{"compound": "bare Pt(111) surface", "system": "surface Pt atom (bonded to H and 9 Pt; 0.2 Å above the adsorbate-free surface's top heavy atom) beside reacted HBr (split into Br (on Pt) and H (on Pt)), adsorbed at a surface density of 0.94 × 10¹⁴ per cm²", "method": "PBEsol ΔSCF on r²SCAN+rVV10 geometries", "remark": "other products may be lower", "BE(Pt 4f7/2) relative to the Fermi edge with single-line experimental calibration [eV]": 71.52, "Pt 4f7/2 core-level shift with respect to the substrate line [eV]": 0.46}